Relaxed structures from a DFT study of these cases:
- tetrakis(dimethylamido)hafnium adsorbed on a full inhibitor layer of octylphosphonic acid (bound by OctPO3H2 + OH* → PC8H18O3* + H2O; 4.1 per nm²) on amorphous SiO2 with 4.1 OH per nm²
- the reaction [C8H17O3P]H* + Hf(NMe2)4 → [C8H17O3P]Hf(NMe2)3* + HNMe2 (Hf(NMe2)4 = tetrakis(dimethylamido)hafnium) at a full inhibitor layer of octylphosphonic acid (bound by OctPO3H2 + OH* → PC8H18O3* + H2O; 4.1 per nm²) on amorphous SiO2 with 4.1 OH per nm²
- tetrakis(dimethylamido)hafnium adsorbed on a full inhibitor layer of octylphosphonic acid (bound by OctPO3H2 + OH* → PC8H18O3* + H2O; 4.1 per nm²), less one molecule per cell, on amorphous SiO2 with 4.1 OH per nm²
- the reaction [C8H17O3P]H* + Hf(NMe2)4 → [C8H17O3P]Hf(NMe2)3* + HNMe2 (Hf(NMe2)4 = tetrakis(dimethylamido)hafnium) at a full inhibitor layer of octylphosphonic acid (bound by OctPO3H2 + OH* → PC8H18O3* + H2O; 4.1 per nm²), less one molecule per cell, on amorphous SiO2 with 4.1 OH per nm²
- the reaction O-H* + Hf(NMe2)4 → O-Hf(NMe2)3* + HNMe2 (Hf(NMe2)4 = tetrakis(dimethylamido)hafnium) at a full inhibitor layer of octylphosphonic acid (bound by OctPO3H2 + OH* → PC8H18O3* + H2O; 4.1 per nm²), less one molecule per cell, on amorphous SiO2 with 4.1 OH per nm²

They can include metastable forms and reference structures, such as a clean host or a free molecule. Learned potentials proposed many of the starting structures, and made any amorphous part.

A slab (C48H114O72P6Si29), relaxed in r2SCAN+rVV10 with the first 34 atoms held:
269
Lattice="12.0481 0 0 -0.1842 12.0409 0 0 0 35" pbc="T T F"
H 6.495 8.504 6
H 1.397 2.37 6.221
H 5.891 4.253 6.189
H 11.44 11.547 6.236
O 0.269 11.591 6.618
O 0.771 2.226 6.933
O 8.161 3.645 7.092
H 10.633 4.226 7.212
Si 6.606 3.958 7.436
Si 6.571 8.685 7.449
Si 0.771 0.764 7.654
O 7.192 10.182 7.743
H 2.94 4.14 7.884
Si 9.444 3.98 8.027
O 5.941 2.668 8.147
O 7.549 7.546 8.092
O 5.076 8.57 8.086
O 2.237 0.405 8.21
O 6.488 5.182 8.481
O 9.145 0.083 8.704
O 11.695 0.874 8.784
O 9.067 5.368 8.81
O 3.884 10.753 8.875
O 9.703 2.679 8.951
Si 7.654 6.183 8.968
Si 7.948 10.878 9.001
Si 3.326 0.06 9.346
Si 10.2 1.178 9.301
Si 4.285 9.267 9.312
O 8.806 9.659 9.647
O 2.968 8.441 9.835
O 6.863 11.426 10.101
O 5.329 9.28 10.562
O 2.308 11.819 10.685
Si 2.988 4.295 9.33
O 2.928 5.886 9.491
O 4.469 1.173 9.667
Si 5.359 2.531 9.685
O 4.372 3.766 9.975
O 1.788 3.555 10.134
O 7.347 6.426 10.548
Si 2.824 7.031 10.595
O 10.285 1.071 10.905
O 6.47 2.653 10.9
Si 9.219 9.472 11.203
O 1.393 6.86 11.34
O 10.723 9.975 11.426
O 11.703 3.238 11.523
O 4.138 7.015 11.561
O 9.002 3.172 11.737
Si 1.272 3.314 11.654
O 8.998 7.978 11.741
Si 7.114 11.461 11.69
Si 10.41 2.358 11.891
Si 4.95 8.393 11.904
Si 7.664 7.08 11.996
Si 1.994 0.309 12.123
Si 7.578 2.464 12.085
O 8.262 10.423 12.082
O 7.823 0.866 12.152
O 1.958 1.939 12.221
O 0.294 11.86 12.298
O 6.394 7.995 12.506
O 1.621 4.6 12.595
O 5.829 11.07 12.593
Si 11.454 10.594 12.721
Si 1.111 6.138 12.777
O 3.895 9.206 12.838
O 7.948 6.066 13.209
O 0.33 9.381 13.24
O 11.619 6.176 13.327
O 2.701 11.603 13.262
O 10.633 1.837 13.393
O 7.336 2.825 13.682
O 1.869 7.161 13.807
O 10.394 11.201 13.809
Si 3.289 10.241 13.927
Si 5.881 11.173 14.215
Si 10.365 0.648 14.433
Si 1.094 8.496 14.361
O 6.26 0.672 14.506
O 4.052 4.881 14.514
O 7.14 10.246 14.718
H 3.128 4.69 14.837
Si 7.941 6.365 14.846
Si 11.068 6.662 14.798
O 9.533 7.039 14.807
Si 7.447 1.69 14.856
O 6.303 5.728 14.928
O 2.242 9.489 14.916
O 4.528 10.647 14.878
O 8.855 0.887 14.983
O -0.068 7.923 15.333
O 1.655 4.503 15.508
O 7.307 7.839 15.451
O 11.482 0.854 15.603
P 4.991 5.414 15.64
H 9.798 9.476 15.645
H 4.467 7.739 15.682
O 11.358 5.474 15.898
P 7.474 9.288 15.9
O 8.431 5.268 16.015
H 3.171 6.737 16.298
C 4.254 6.897 16.347
O 7.037 2.152 16.378
P 0.558 4.694 16.48
C 9.093 9.679 16.45
H 9.097 10.76 16.617
H 4.67 2.891 16.832
O 5.151 4.392 16.755
P 11.841 0.176 16.997
O 4.621 1.896 17.006
H 10.923 3.395 16.99
O 11.951 3.38 16.988
O 6.445 9.505 17.022
O 11.644 10.748 16.983
H 2.125 0.12 17.083
O 9.458 3.287 17.123
O 5.94 11.908 17.127
H 1.585 1.797 17.204
H 6.201 10.501 17.164
P 6.041 1.337 17.329
P 8.674 4.549 17.363
C 1.388 0.783 17.545
H 6.442 4.376 17.479
H 3.843 9.181 17.572
H 10.282 1.588 17.677
H 1.493 6.53 17.704
H 10.533 8.745 17.699
C 9.462 8.937 17.743
C 4.689 7.209 17.781
H 5.765 7.399 17.804
H 8.953 7.969 17.776
O 10.714 0.762 17.963
C 1.105 5.54 17.963
O 7.294 4.378 18.058
H 3.087 4.682 18.149
H 10.346 6.108 18.142
H 4.522 6.33 18.408
C 3.938 8.416 18.35
C 9.52 5.554 18.589
H 0.234 5.697 18.605
H 2.912 8.112 18.597
C 2.15 4.702 18.713
H 1.806 3.663 18.776
H 8.154 0.374 18.911
H 9.554 10.747 18.857
C 6.449 1.692 19.026
H 8.556 2.075 18.964
H 8.798 6.283 18.965
C 9.125 9.751 18.989
C 1.453 0.665 19.077
H 8.038 9.878 19.061
H 3.273 11.944 19.172
H 3.355 1.641 19.342
H 6.215 2.725 19.284
H 5.486 9.598 19.266
C 7.886 1.324 19.384
H 10.768 3.971 19.37
H 0.802 11.764 19.389
H 0.847 1.462 19.525
C 2.868 0.705 19.636
H 5.748 1.046 19.564
C 4.59 9.051 19.579
C 9.991 4.651 19.737
H 11.542 8.282 19.695
H 11.603 10.007 19.939
H 3.903 9.802 19.99
H 9.16 4.014 20.06
C 2.382 5.225 20.124
H 2.6 6.298 20.084
H 5.691 7.346 20.304
C 9.657 9.164 20.293
C 11.18 9.083 20.353
H 4.472 4.83 20.491
H 9.226 8.171 20.467
H 11.323 6.092 20.641
H 9.946 0.098 20.668
H 3.434 3.43 20.682
H 1.447 5.128 20.691
C 4.987 8.09 20.694
C 8.113 1.207 20.885
H 10.176 1.814 20.874
C 3.496 4.507 20.877
C 10.511 5.418 20.943
H 4.108 7.531 21.04
H 9.305 9.792 21.123
C 2.894 0.547 21.153
C 9.577 0.965 21.227
H 1.679 9.417 21.206
H 4.663 11.688 21.235
H 7.499 0.391 21.285
H 9.717 6.061 21.341
H 1.402 7.693 21.26
H 7.765 2.122 21.386
H 2.149 11.686 21.433
H 4.849 1.379 21.492
H 6.471 9.406 21.535
H 2.358 1.385 21.621
H 11.774 3.817 21.63
C 4.301 0.46 21.731
H 7.073 6.401 21.846
C 1.181 8.629 21.785
C 11.723 8.863 21.76
C 5.606 8.822 21.88
C 10.999 4.481 22.038
H 11.215 8.01 22.228
H 10.175 3.823 22.342
H 4.877 9.551 22.254
C 3.428 4.733 22.384
H 11.477 9.734 22.381
H 11.594 11.93 22.445
H 8.116 7.673 22.491
H 3.396 5.809 22.594
C 9.823 0.752 22.714
C 7.248 7.046 22.712
H 11.792 1.604 22.788
H 4.696 3.053 22.756
H 2.477 4.325 22.753
H 5.515 4.594 22.916
H 0.365 5.808 22.969
C 6.031 7.91 23.029
H 9.124 11.879 23.041
C 11.301 0.662 23.063
C 4.576 4.071 23.14
C 4.335 0.239 23.236
H 2.841 8.39 23.176
C 1.765 8.58 23.19
H 9.368 1.573 23.285
C 11.545 5.202 23.26
H 5.186 7.269 23.303
H 6.139 11.463 23.307
H 3.639 11.339 23.478
H 6.252 1.15 23.577
H 10.788 5.907 23.625
H 7.511 6.4 23.554
H 3.761 1.029 23.736
H 1.604 9.527 23.712
C 5.745 0.206 23.811
H 1.295 7.795 23.788
H 6.249 8.52 23.912
H 0.613 3.517 23.973
H 1.365 11.717 24.279
C 11.945 4.244 24.374
C 11.561 0.37 24.534
H 1.422 1.381 24.687
H 11.065 3.663 24.679
C 4.374 4.001 24.652
H 10.95 11.432 24.788
C 0.993 0.395 24.884
H 3.41 3.517 24.856
H 3.681 6.047 24.942
H 11.023 1.103 25.147
H 5.139 3.348 25.086
H 5.405 5.82 25.224
C 4.424 5.356 25.347
H 1.415 5.454 25.301
C 5.575 12.01 25.315
C 0.503 4.923 25.598
H 5.101 11.057 25.563
H 11.392 6.767 25.672
H 6.592 11.992 25.711
H 5.209 0.756 25.838
H 1.171 0.158 25.935
H 0.819 4.153 26.31
C 11.6 5.892 26.291
H 4.232 5.259 26.418
H 10.643 5.409 26.51
H -0.031 6.25 27.233

A slab (C56H138HfN4O72P6Si29), relaxed in r2SCAN+rVV10 with the first 34 atoms held:
306
Lattice="12.0481 0 0 -0.1842 12.0409 0 0 0 37.5" pbc="T T F"
H 6.495 8.504 6
H 1.397 2.37 6.221
H 5.891 4.253 6.189
H 11.44 11.547 6.236
O 0.269 11.591 6.618
O 0.771 2.226 6.933
O 8.161 3.645 7.092
H 10.633 4.226 7.212
Si 6.606 3.958 7.436
Si 6.571 8.685 7.449
Si 0.771 0.764 7.654
O 7.192 10.182 7.743
H 2.94 4.14 7.884
Si 9.444 3.98 8.027
O 5.941 2.668 8.148
O 7.549 7.546 8.092
O 5.076 8.57 8.086
O 2.237 0.405 8.21
O 6.488 5.182 8.481
O 9.145 0.083 8.704
O 11.695 0.874 8.784
O 9.067 5.368 8.81
O 3.884 10.753 8.875
O 9.703 2.679 8.951
Si 7.654 6.183 8.968
Si 7.948 10.878 9.001
Si 3.326 0.06 9.347
Si 10.2 1.178 9.301
Si 4.285 9.267 9.312
O 8.806 9.659 9.647
O 2.968 8.441 9.835
O 6.863 11.426 10.101
O 5.329 9.28 10.562
O 2.308 11.819 10.685
Si 3.004 4.299 9.322
O 2.985 5.893 9.447
O 4.467 1.17 9.661
Si 5.356 2.525 9.678
O 4.377 3.761 9.978
O 1.796 3.585 10.132
O 7.394 6.421 10.581
Si 2.839 7.019 10.563
O 10.29 1.079 10.903
O 6.468 2.635 10.88
O 1.38 6.825 11.244
Si 9.21 9.467 11.205
O 10.7 10.026 11.401
O 11.697 3.259 11.47
Si 1.262 3.321 11.64
O 4.131 7.005 11.558
O 8.987 3.196 11.676
Si 7.115 11.463 11.691
O 9.009 7.985 11.782
Si 10.398 2.395 11.852
Si 4.949 8.385 11.893
Si 7.585 2.461 12.05
Si 1.996 0.314 12.121
O 7.844 0.865 12.137
Si 7.676 7.075 12.067
O 8.241 10.406 12.085
O 1.941 1.944 12.207
O 0.306 11.85 12.321
O 6.381 7.999 12.507
O 1.592 4.601 12.599
O 5.837 11.091 12.611
Si 1.055 6.137 12.678
Si 11.407 10.621 12.718
O 3.889 9.21 12.804
O 11.542 6.202 13.158
O 0.183 9.356 13.269
O 2.724 11.623 13.252
O 10.599 1.913 13.362
O 7.93 6.185 13.376
O 7.338 2.829 13.633
O 1.8 7.149 13.726
O 10.347 11.269 13.779
Si 3.284 10.236 13.894
Si 5.897 11.182 14.232
Si 1.015 8.466 14.325
Si 10.383 0.721 14.41
O 6.29 0.67 14.56
Si 11.172 6.412 14.748
Si 7.461 1.732 14.831
O 2.185 9.476 14.809
O 7.179 10.28 14.752
O 4.432 4.162 14.939
O 4.53 10.633 14.856
O 8.887 0.954 15.007
O 6.577 5.315 15.146
Si 7.959 6.297 15.096
O 9.62 6.49 15.072
H 4.823 7.355 15.113
H 3.479 4.025 15.236
O -0.112 7.781 15.287
O 7.352 7.87 15.406
H 9.92 9.336 15.414
O 11.572 0.949 15.486
O 11.823 5.153 15.513
H 3.35 6.529 15.552
H 2.145 1.402 15.67
O 1.94 3.87 15.772
P 5.216 5.13 15.885
C 4.372 6.725 15.886
P 7.608 9.303 15.883
O 7.078 2.309 16.304
C 9.311 9.565 16.289
P 0.777 4.427 16.516
H 9.43 10.637 16.456
H 2.469 11.937 16.453
C 2.039 0.795 16.572
O -0.008 10.799 16.615
P 0.328 0.222 16.662
H 3.968 9.432 16.701
O 8.105 5.949 16.903
H 2.554 8.432 16.902
O 9.337 3.787 17.01
H 10.35 3.68 17.071
H 2.036 6.358 17.089
H 10.506 8.035 17.148
O 6.717 9.608 17.111
H 6.463 10.603 17.232
O 6.232 0.045 17.252
O 11.908 3.468 17.266
O 5.307 4.605 17.294
C 4.391 7.399 17.256
C 3.535 8.653 17.328
H 3.444 2.098 17.509
H 5.423 7.628 17.523
C 9.765 8.738 17.52
P 6.696 1.428 17.585
C 1.334 5.737 17.644
C 2.506 1.617 17.782
H 11.794 1.892 17.816
H 5.492 3.253 17.786
O 11.726 0.902 17.938
H 1.796 2.423 17.949
P 8.767 4.963 17.888
H 10.874 5.923 17.896
H 0.501 6.397 17.885
H 8.932 8.13 17.882
H 8.933 1.87 18.015
H 4.034 6.672 17.988
H 8.501 11.419 18.005
O 5.617 2.323 18.249
H 0.345 8.944 18.353
H 10.605 10.541 18.371
C 8.172 1.357 18.6
H 3.025 4.978 18.694
C 10.182 5.663 18.691
C 3.304 9.205 18.725
C 10.38 9.529 18.69
H 2.516 9.963 18.657
H 4.797 10.721 18.803
C 1.98 5.196 18.928
C 8.463 11.991 18.929
H 3.555 0.192 19.003
O 7.837 4.549 19.017
C 2.69 0.855 19.089
H 10.309 2.862 19.076
H 9.85 6.607 19.109
H 1.543 4.226 19.171
H 5.64 4.987 19.225
C 11.688 8.929 19.191
H 9.683 0.03 19.265
H 1.815 0.223 19.284
H 6.382 7.095 19.288
H 2.891 8.414 19.357
H 5.377 9.2 19.403
C 4.502 9.855 19.401
H 8.02 1.96 19.494
H 11.906 4.718 19.504
H 11.543 7.876 19.458
H 9.662 9.601 19.511
H 7.6 10.176 19.742
C 10.868 4.801 19.785
H 4.732 7.251 19.905
C 10.376 3.378 20.031
H 1.056 6.853 19.984
C 7.644 11.244 19.981
H 6.604 11.581 19.952
H 3.806 2.379 20.092
C 5.71 6.818 20.099
H 2.074 2.552 20.243
N 5.647 5.356 20.181
C 1.853 6.128 20.161
H 8.303 7.529 20.196
H 0.264 10.744 20.161
C 2.884 1.817 20.262
H 3.712 4.554 20.311
H 2.762 6.724 20.258
H 9.359 3.364 20.433
C 0.252 9.667 20.38
H 6.031 2.515 20.474
H 1.302 9.372 20.475
H 0.213 2.504 20.645
H 10.822 5.365 20.714
H 10.868 1.476 20.827
H 9.966 7.71 20.752
C 4.178 10.316 20.818
H 3.214 10.827 20.794
C 11.213 2.508 20.963
C 4.519 4.847 20.965
H 6.077 7.222 21.044
C 8.949 7.476 21.077
H 4.913 11.065 21.134
H 6.713 1.083 21.194
Hf 7.453 4.799 21.301
C 6.368 2.091 21.425
H 9.211 10.91 21.381
C 8.237 11.409 21.374
H 4.81 3.972 21.537
H 0.547 5.103 21.53
C 1.583 5.435 21.502
H 8.647 0.426 21.557
C 2.922 1.159 21.636
H 2.171 4.519 21.589
H 2.094 0.443 21.709
H 3.831 0.563 21.722
H 4.193 5.607 21.667
N 8.87 6.189 21.72
H 3.294 8.546 21.671
C 11.645 9.442 21.738
H 8.647 8.293 21.756
H 10.629 9.844 21.756
H 11.546 8.367 21.928
H 5.029 8.652 21.886
C 4.111 9.241 21.894
N 7.39 2.912 22.043
H 5.493 1.985 22.085
H 6.915 9.912 22.18
C 11.122 2.841 22.452
C 7.375 10.856 22.502
H 0.722 11.066 22.577
H 3.606 2.894 22.731
H 10.114 3.202 22.675
H 11.801 3.659 22.713
H 10.745 6.181 22.713
C 1.845 6.301 22.733
H 2.875 6.682 22.715
H 1.205 7.19 22.705
H 6.54 11.54 22.698
C 2.87 2.092 22.841
H 0.278 1.131 22.916
H 1.897 2.591 22.893
C 9.665 6.161 22.928
C 0.413 10.056 22.865
H 7.199 7.458 23.029
H 1.337 9.48 22.963
N 6.529 5.452 23.062
H 10.627 0.898 23.229
H 8.524 1.61 23.28
C 11.44 1.628 23.324
C 7.784 2.415 23.341
C 3.93 9.826 23.288
H 3.076 10.502 23.332
H 9.46 5.258 23.508
H 5.568 3.642 23.556
C 6.556 6.795 23.607
H 9.448 7.027 23.573
H 5.549 7.246 23.633
H 8.903 9.84 23.611
H 4.811 10.4 23.58
C 8.151 10.619 23.789
H 6.919 2.015 23.892
H 8.212 3.218 23.944
H 2.138 4.556 23.931
C 5.625 4.678 23.884
H 4.598 5.083 23.877
H 4.07 0.761 24.013
C 1.639 5.524 24.033
H 3.782 9.045 24.04
H 8.717 11.524 24.047
C 3.15 1.344 24.143
H 0.572 5.304 24.165
C 11.74 10.116 24.202
H 10.922 10.836 24.172
H 2.355 0.607 24.311
H 11.315 9.144 24.468
H 6.919 6.799 24.648
H 6.675 9.355 24.71
C 11.693 1.945 24.794
H 1.562 8.246 24.841
H 0.477 2.655 24.853
H 5.947 4.676 24.938
C 7.292 10.218 24.98
H 0.366 10.412 25.01
H 10.182 3.477 25.11
H 4.133 2.932 25.25
H 3.241 6.419 25.153
H 6.592 11.03 25.212
H 12.03 1.037 25.303
C 2.171 6.213 25.286
C 3.301 2.235 25.37
H 9.644 1.844 25.511
C 10.499 2.525 25.541
H 2.404 2.827 25.556
C 1.445 7.503 25.63
H 0.374 7.325 25.759
H 8.8 9.048 26.004
H 2.1 5.516 26.128
C 8.13 9.888 26.207
H 3.494 1.641 26.265
H 8.752 10.738 26.498
H 10.744 2.706 26.589
H 1.824 7.944 26.554
H 7.508 9.619 27.063

A slab (C54H131HfN3O72P6Si29), relaxed in r2SCAN+rVV10 with the first 34 atoms held:
296
Lattice="12.0481 0 0 -0.1842 12.0409 0 0 0 37.5" pbc="T T F"
H 6.495 8.504 6
H 1.397 2.37 6.221
H 5.891 4.253 6.189
H 11.44 11.547 6.236
O 0.269 11.591 6.618
O 0.771 2.226 6.933
O 8.161 3.645 7.092
H 10.633 4.226 7.212
Si 6.606 3.958 7.436
Si 6.571 8.685 7.449
Si 0.771 0.764 7.654
O 7.192 10.182 7.744
H 2.94 4.14 7.884
Si 9.444 3.98 8.027
O 5.941 2.668 8.148
O 7.549 7.546 8.092
O 5.076 8.57 8.086
O 2.237 0.405 8.21
O 6.488 5.182 8.481
O 9.145 0.083 8.704
O 11.695 0.874 8.784
O 9.067 5.368 8.81
O 3.884 10.753 8.875
O 9.703 2.679 8.951
Si 7.654 6.183 8.968
Si 7.948 10.878 9.001
Si 3.326 0.06 9.347
Si 10.2 1.178 9.301
Si 4.285 9.267 9.312
O 8.806 9.659 9.647
O 2.968 8.441 9.835
O 6.863 11.426 10.101
O 5.329 9.28 10.562
O 2.308 11.819 10.685
Si 2.994 4.293 9.332
O 2.908 5.884 9.49
O 4.464 1.179 9.665
Si 5.357 2.534 9.676
O 4.389 3.783 9.969
O 1.823 3.526 10.148
O 7.359 6.428 10.56
Si 2.81 7.028 10.598
O 10.302 1.074 10.902
O 6.494 2.659 10.855
Si 9.23 9.493 11.206
O 1.388 6.839 11.36
O 11.728 3.244 11.489
O 10.731 9.979 11.46
O 4.137 7.007 11.551
O 9.028 3.191 11.716
Si 1.293 3.289 11.665
Si 7.119 11.487 11.693
O 9.005 7.995 11.755
Si 10.435 2.37 11.877
Si 4.937 8.391 11.894
Si 7.599 2.477 12.037
Si 7.652 7.133 11.986
Si 2.022 0.274 12.145
O 7.862 0.886 12.113
O 8.245 10.421 12.076
O 1.959 1.906 12.242
O 0.339 11.796 12.353
O 6.385 8.026 12.495
O 1.647 4.57 12.614
O 5.841 11.184 12.638
Si 1.107 6.1 12.796
O 3.916 9.192 12.846
Si 11.45 10.572 12.783
O 7.898 6.189 13.282
O 2.761 11.559 13.251
O 10.689 1.859 13.368
O 11.614 6.084 13.365
O 0.234 9.324 13.365
O 7.28 2.856 13.598
O 1.847 7.124 13.829
O 10.383 11.234 13.821
Si 3.325 10.204 13.959
Si 5.91 11.274 14.264
Si 10.369 0.694 14.431
Si 1.066 8.439 14.44
O 6.216 0.757 14.686
O 7.263 10.426 14.699
Si 7.45 1.79 14.829
O 8.831 0.934 14.858
Si 8.068 6.509 14.861
O 2.267 9.426 14.91
O 4.585 10.627 14.891
Si 11.248 6.352 14.954
H 1.9 1.537 15.182
O 9.64 6.441 15.187
O 4.869 4.5 15.336
O 7.568 8.042 15.289
O -0.073 7.764 15.401
H 3.892 4.417 15.539
H 2.384 12.01 15.65
O 11.385 0.938 15.654
O 7.088 5.551 15.716
H 10.094 9.72 15.699
H 5.083 7.575 15.811
P 7.704 9.482 15.849
O 2.158 4.401 15.88
O 11.771 5.136 15.854
C 2.059 0.856 16.024
O 7.327 2.479 16.288
P 5.657 5.317 16.421
H 3.743 6.626 16.414
C 9.323 9.794 16.464
P 0.452 0.241 16.59
H 3.846 1.882 16.574
C 4.793 6.882 16.608
O 0.14 10.815 16.559
P 0.966 4.61 16.757
H 9.283 10.844 16.781
O 6.709 9.682 17.006
C 2.933 1.545 17.077
H 10.211 8.031 17.316
H 6.707 10.668 17.306
O 7.117 0.152 17.39
H 2.427 2.451 17.397
H 4.312 9.497 17.414
O 0.375 3.436 17.517
H 1.638 6.794 17.518
P 7.296 1.611 17.657
H 9.613 2.001 17.672
O 5.84 4.653 17.731
C 9.615 8.87 17.676
H 0.251 1.904 17.876
O 0.148 0.905 17.977
C 1.238 5.89 17.983
C 4.933 7.506 17.996
H 3.013 8.463 17.958
H 8.685 8.444 18.064
H 4.268 0.231 18.169
H 5.966 3.219 18.192
H 5.979 7.75 18.193
C 4.055 8.741 18.162
C 3.301 0.725 18.315
H 0.155 8.675 18.272
C 8.84 1.997 18.448
O 6.116 2.237 18.435
H 0.266 6.149 18.414
H 10.647 10.589 18.492
H 2.385 11.969 18.49
H 3.172 5.2 18.686
H 4.656 6.758 18.743
H 8.762 3.023 18.821
H 11.567 3.835 18.801
C 10.368 9.586 18.815
H 9.438 0.053 19.147
C 2.16 5.35 19.079
C 11.653 8.863 19.2
H 3.913 2.538 19.309
H 8.275 6.262 19.345
H 1.816 4.351 19.361
H 5.584 10.915 19.425
C 3.353 1.629 19.546
O 10.866 4.119 19.465
C 9.233 1.039 19.571
H 11.425 7.884 19.643
C 4.133 9.333 19.561
H 6.302 9.347 19.749
H 9.707 9.698 19.681
H 3.346 10.083 19.675
H 0.659 10.657 19.715
H 2.327 1.949 19.765
H 10.189 1.396 19.959
H 7.722 7.822 20.005
C 5.441 9.985 19.984
H 2.671 7.173 20.102
C 0.503 9.655 20.139
C 8.317 6.922 20.229
H 1.484 9.174 20.162
C 2.192 6.218 20.327
H 9.358 7.25 20.35
H 3.906 8.548 20.292
H 7.458 0.185 20.459
H 4.938 0.573 20.505
H 6.519 4.882 20.514
H 1.168 6.446 20.639
C 8.246 0.897 20.729
C 3.949 0.954 20.767
H 7.756 1.856 20.926
H 1.056 3.099 20.859
H 5.811 6.455 20.887
H 3.336 0.078 21.008
P 10.965 4.048 21.026
H 3.901 5.186 21.148
H 11.903 1.859 21.169
C 6.524 5.701 21.252
N 7.842 6.265 21.426
C 0.185 2.859 21.474
C 2.906 5.517 21.471
C 5.4 10.246 21.49
O 9.59 3.693 21.582
O 11.274 5.421 21.633
C 0.017 9.78 21.578
H 11.069 10.236 21.612
H 2.355 4.6 21.704
H 5.952 11.15 21.745
H 9.464 11.653 21.748
H 4.363 10.443 21.784
H 4.966 2.46 21.947
H 5.522 8.146 21.946
C 8.987 0.456 21.989
C 4.064 1.836 22.011
H 3.225 2.54 22.044
H -0.092 8.776 22.009
H 1.027 11.627 21.988
H 6.144 5.317 22.201
H 7.014 9.008 22.173
H 9.636 1.288 22.269
C 5.931 9.089 22.319
H 1.995 10.201 22.296
C 0.985 10.615 22.413
H 3.736 7.159 22.604
Hf 9.315 5.631 22.653
C 3.022 6.338 22.747
C 0.571 2.885 22.958
H 7.59 3.232 22.966
H 2.052 6.803 22.959
H 7.527 11.119 23.046
H 1.515 2.342 23.069
C 8.12 0.082 23.186
H 7.26 0.762 23.247
H 4.929 0.326 23.278
H 3.187 0.378 23.307
C 4.079 1.015 23.299
H 0.772 3.919 23.251
H 11.369 1.248 23.507
H 8.526 8.61 23.481
H 4.314 4.859 23.621
H 10.138 9.334 23.612
N 10.073 7.217 23.685
C 5.595 9.232 23.796
C 11.599 2.247 23.889
H 10.657 2.808 23.869
C 3.453 5.468 23.924
C 0.644 10.7 23.894
C 7.536 3.579 24.002
H 0.074 7.705 23.971
C 9.5 8.513 23.964
H 4.518 9.13 23.958
H 2.648 4.753 24.132
H 11.695 11.118 24.05
H 6.49 3.843 24.218
N 8.411 4.71 24.226
H 11.714 6.01 24.221
H 5.886 10.214 24.175
C 11.341 7.032 24.354
H 6.1 8.477 24.403
H 0.663 9.715 24.365
H 1.353 11.335 24.43
H 9.579 11.52 24.441
C 8.878 0.123 24.506
C 4.125 1.835 24.58
H 5.036 2.432 24.637
H 3.279 2.524 24.645
H 9.257 1.137 24.67
H 7.792 2.729 24.652
H 4.701 6.812 25.045
H 2.475 7.935 25.012
H 9.353 8.664 25.047
C 3.798 6.216 25.207
H 0.982 1.554 25.339
C 0.043 2.122 25.326
H 11.26 7.217 25.437
H 4.097 1.19 25.461
H 1.04 4.031 25.545
C 8.415 5.082 25.625
H 7.561 10.698 25.599
H 7.121 0.291 25.734
C 2.676 7.118 25.709
C 7.863 11.744 25.712
H 9.059 5.946 25.792
H 1.746 6.556 25.832
H 11.369 1.525 25.895
C 0.25 3.452 26.04
H 11.381 4.048 25.954
H 7.403 5.336 25.976
H 4.051 5.484 25.981
H 8.774 4.255 26.259
H 2.925 7.564 26.674
H 9.545 11.343 27.017
C 8.617 11.921 27.023
H 9.068 0.929 27.181
H 11.574 5.89 27.3
C 0.624 3.265 27.507
H 1.477 2.579 27.565
H 1.836 5.025 27.743
H 8.025 11.594 27.879
H 11.844 2.767 28.026
C 0.974 4.56 28.235
C 11.872 5.557 28.296
H 10.993 5.11 28.769
H 0.097 6.444 28.87
H 1.298 4.319 29.252
